{"formula": "monoclinic Ni2GaP(010) surface", "sg": "P21/c", "case": "t_film = 8.4 Å", "xc": "HSE06", "work function [eV]": 4.72}
{"formula": "hexagonal CdZn2S2Se(10-10) surface", "sg": "P63mc", "case": "t_film = 10.3 Å", "xc": "r²SCAN", "ionization energy [eV]": 6.02}
{"formula": "monoclinic Cd2Zn4S2Te3Se", "sg": "Cm", "xc": "r²SCAN", "energy of formation [eV/atom]": -0.69}
{"formula": "YCuF6", "sg": "R-3", "case": "neutral O interstitial, 32-atom cell", "xc": "MGGAC", "net spin moment of the cell [μB]": 7.932, "largest spin moment on one atom [μB]": 1.274}
{"formula": "rhombohedral RuRh2Pd(11-20) surface", "sg": "R-3m", "case": "t_film = 9.4 Å", "xc": "vdW-DF3-opt2", "work function [eV]": 4.96}
{"formula": "rhombohedral Fe5Co2(0001) surface", "sg": "R-3m", "case": "t_film = 11.3 Å", "xc": "MACE-MPA-0 (machine-learned potential)", "surface energy [J/m2]": 2.98}
{"formula": "tetragonal CdHg2SeTe2", "sg": "I-4m2", "case": "Sb dopant on a Te site (Sb_Te), on 1 of 10 sublattice sites", "xc": "LDA", "remark": "doubtful", "net spin moment of the cell [μB]": 0.263, "largest spin moment on one atom [μB]": 0.059}
{"formula": "monoclinic LiLa2MoO6", "sg": "P21/c", "case": "S dopant on an O site (S_O) (site 2 of 3), on 1 of 24 sublattice sites", "xc": "r²SCAN+rVV10", "net spin moment of the cell [μB]": 4, "largest spin moment on one atom [μB]": 0.546}
{"formula": "hexagonal MnFe2Co", "sg": "P-6m2", "xc": "MEAM (force field)", "bulk modulus [GPa]": 177}
{"formula": "Y4ScAs5", "sg": "I4/m", "case": "Hf substituting for Sc, 1 in 4", "xc": "BEEF-vdW", "density of states within about 0.4 eV of the Fermi level [states/eV per atom]": 0.135}
{"formula": "hexagonal VW2CN2(11-20) surface", "sg": "P-6m2", "case": "t_film = 7.1 Å", "xc": "r²SCAN", "work function [eV]": 4.76}
{"formula": "trigonal Fe2Co3Ge", "sg": "P-3m1", "xc": "HSE06", "remark": "doubtful: it includes the strain energy of another functional's geometry", "energy of formation [eV/atom]": -0.40}
{"formula": "KThCuS3", "sg": "Cmcm", "case": "neutral Cu vacancy, 36-atom cell", "xc": "PBEsol", "remark": "doubtful: the moment doesn't fit the electron count, so bands are partly filled on this k-mesh", "net spin moment of the cell [μB]": 0.677, "largest spin moment on one atom [μB]": 0.087}
{"formula": "triclinic BaCrP2O7", "sg": "P-1", "case": "neutral interstitial Ba (Ba_i), 44-site supercell, all Δμ = 0 relative to the elemental phases", "xc": "r²SCAN", "defect formation energy [eV]": 2.98}
{"formula": "InAlPAs", "sg": "Pmm2", "case": "neutral As-on-In antisite (next to 2 As and 2 P), 32-atom cell, from the pure elements", "xc": "HSE06", "remark": "doubtful: it includes the strain energy of another functional's geometry", "defect formation energy [eV]": 2.25}
{"formula": "rhombohedral CoSi", "sg": "R-3m", "xc": "PET-OMat-S (machine-learned potential)", "shear modulus (Hill average) [GPa]": 37.05, "Young's modulus (Hill average) [GPa]": 104.7, "elastic constant C11 [GPa]": 214.2, "elastic constant C12 [GPa]": 193.8, "elastic constant C44 [GPa]": 81.03, "Poisson's ratio (Hill average)": 0.413}
{"formula": "monoclinic Ag2Cu3Al", "sg": "P2/m", "xc": "HSE06", "calculated band gap [eV]": 0.00}
{"formula": "SnGe2SSe5", "sg": "Cm", "xc": "r²SCAN+D3(BJ)", "remark": "doubtful", "mean electron mass [m_e]": 0.32}
{"formula": "Au5In", "sg": "P4/mmm", "case": "Zn substituting for Au (next to 9 Au and 1 In), 1 in 20", "xc": "r²SCAN", "substitution energy [eV]": -0.26}
{"formula": "ScInF4", "sg": "P-1", "case": "Ti substituting for Sc, 1 in 6", "xc": "GAM", "remark": "doubtful: it includes the strain energy of another functional's geometry", "substitution energy [eV]": 2.51}
{"formula": "triclinic LaRhZn11", "sg": "P-1", "case": "neutral Zn monovacancy (V_Zn) (next to 2 Rh and 8 Zn), 26-atom supercell", "xc": "r²SCAN", "density of states within about 0.4 eV of the Fermi level [states/eV per atom]": 0.400}
{"formula": "SnGe", "sg": "R3m", "case": "Sb substituting for Sn (site 1 of 4), 1 in 16", "xc": "LDA", "remark": "doubtful: it includes the strain energy of another functional's geometry", "substitution energy [eV]": 0.57}
{"formula": "monoclinic ordered Ga0.75Al0.25As", "sg": "P21", "case": "Cd dopant on a Ga site (Cd_Ga) (site 3 of 3), on 1 of 12 sublattice sites", "xc": "PBEsol+D3(BJ)", "remark": "doubtful: it includes the strain energy of another functional's geometry", "substitution energy [eV]": 0.75}
{"formula": "orthorhombic La2Ag4ZnAl3", "sg": "C222", "case": "neutral Al monovacancy (V_Al) (5-fold site), 30-atom supercell", "xc": "PBEsol", "mean outward shift of the defect site's first shell of neighbours [Å]": -0.322, "largest shift of a host atom [Å]": 0.827}
{"formula": "BaIr4Ge6", "sg": "I-42m", "case": "neutral Ge vacancy (site 1 of 2), 33-atom cell, from the pure elements", "xc": "r²SCAN", "remark": "doubtful", "defect formation energy [eV]": 0.88}
{"formula": "monoclinic Bi3InSb2Te9", "sg": "Cm", "case": "atomically thin sheet, 1 ML", "xc": "r²SCAN+D3(BJ)", "remark": "doubtful", "electron affinity [eV]": 4.53}
{"formula": "orthorhombic Pd2O3", "sg": "Cmmm", "case": "neutral Pd monovacancy (V_Pd) (site 2 of 3), 30-atom supercell, Pd-rich conditions", "xc": "r²SCAN", "defect formation energy [eV]": 3.67}
{"formula": "KRhF6", "case": "film with its surfaces parallel to the (11-20) planes, roughly 8 Å in thickness, outermost F sites occupied by Br", "xc": "PBEsol", "electron affinity [eV]": 5.56}
{"formula": "CaLa2Pt2PdSn3", "sg": "Amm2", "xc": "HSE06", "density of states within about 0.2 eV of the Fermi level [states/eV per atom]": 0.319}
{"formula": "monoclinic SrAsH(110) surface", "sg": "P21/m", "case": "t_film = 9.5 Å", "xc": "PBEsol", "calculated smallest direct gap [eV]": 0.730}
{"formula": "Mn4GaAl5", "sg": "C2/m", "case": "(100) surface, 11.8 Å film", "xc": "r²SCAN+rVV10", "calculated band gap [eV]": 0.00}
{"formula": "trigonal Sn5Ge4Si3", "sg": "P3m1", "case": "Al dopant on a Ge site (Al_Ge) (next to 1 Ge and 3 Sn), on 1 of 12 sublattice sites", "xc": "r²SCAN", "lattice constant a [Å]": 4.206, "lattice constant c [Å]": 21.10, "mean distance from the doped site to its 4 nearest neighbours [Å]": 2.584, "change in volume per atom [%]": -0.214}